formula & space group & system & theory & remark & result & observed \\
\hline
orthorhombic TlInCl$_2$ (211) surface & Amm2 & - & r2SCAN+rVV10 & - & surface energy 0.26 J/m² & - \\
monoclinic Ge$_{11}$RuSi$_{12}$O$_{48}$ (20$\bar{1}$) surface & C2 & - & DFT-r2SCAN & - & surface energy 0.94 J/m² & - \\
orthorhombic Ba$_6$Ti$_4$O$_{13}$(O$_2$) & Pmma & - & r2SCAN+rVV10 & - & formation enthalpy -3.28 eV/atom & - \\
orthorhombic Ti$_5$AlSb$_3$ & Pnma & - & DFT-r2SCAN & - & crystallographic density D$_x$ 6.20 g/cc; E$_{compound}$ − E$_{competing}$ phases 33 meV/atom; atomization energy per atom 4.38 eV/atom; density of states at the Fermi level 0.44 per eV per atom & - \\
rhombohedral SmUN$_2$ & R$\bar{3}$m & - & DFT-r2SCAN & 4f moments left out & net spin moment 0.00 μB per atom & - \\
Th2Co2In & P4/mbm & - & DFT-r2SCAN & - & bulk modulus B$_0$ 106 GPa & - \\
cubic ThPd$_3$ & Pm$\bar{3}$m & - & DFT-r2SCAN & - & crystallographic density D$_x$ 12.38 g/cc; E$_{compound}$ − E$_{competing}$ phases 42 meV/atom; atomization energy per atom 5.47 eV/atom; density of states at the Fermi level 0.38 per eV per atom & - \\
monoclinic Co$_2$Rh & C2/m & - & DFT-r2SCAN & - & max. atomic moment 2.15 μB; saturation magnetization 1.57 T; absolute spin polarisation at the Fermi level 61 %; min(E$_{non}$-FM) − E$_{FM}$ 70 meV per magnetic atom & - \\
orthorhombic NaBiTiO$_4$ & Pbcm & - & r2SCAN+rVV10 & - & net spin moment 0.00 μB per atom & - \\
monoclinic TiO$_2$ (010) surface & Cm & - & DFT-r2SCAN & - & surface energy 1.49 J/m² & TiO2 (rutile, P42/mnm): mean surface energy = 2.2 J/m² (anhydrous surface) \\
WB2S4 & P3m1 & - & r2SCAN+rVV10 & - & average volume per atom 15.6 A^3/atom & - \\
hexagonal CaMgPd & P$\bar{6}$2m & ISPIN = 1 & DFT-r2SCAN & - & crystallographic density D$_x$ 4.24 g/cc; atomization energy per atom 3.22 eV/atom; density of states at the Fermi level 0.347 per eV per atom & - \\
Mg3Ge2Te2 & P-3m1 & - & r2SCAN+rVV10 & - & net spin moment 0.00 μB per atom & - \\
PdThSe2 & P21/c & (11-1) surface & DFT-r2SCAN & - & surface energy 0.62 J/m² & - \\
BaPbHf2O6 & R3 & - & DFT-r2SCAN & - & net spin moment 0.00 μB per atom & - \\
rhombohedral CaMgSn$_2$S$_4$ & R$\bar{3}$m & - & r2SCAN+rVV10 & - & net spin moment 0.00 μB per atom & - \\